DFT results

DFT (PBEsol) predicts that Nb6AlGaC2 (space group Amm2) (+3% isotropic strain within the (010) plane) has an E(ε) − E(0) of 20.94 meV/atom and a mean biaxial stress (tension positive) of 7.054 GPa.